First-principles data

DFT-PBEsol run on La₂TlO₄F (#12) finished: mean distance from the La site to its 8 nearest neighbours = 2.510 Å